Simulation summary

1. Y$_{16}$Sc$_{3}$Al$_{5}$O$_{36}$ (P1): hybrid DFT (HSE06) (remark: doubtful: it includes the strain energy of another functional's geometry) energy of mixing ΔE$_{mix}$ (reference states: Y$_{4}$Al$_{2}$O$_{9}$ and Y$_{4}$Sc$_{2}$O$_{9}$, both in space group P21/c) 14.71 meV/atom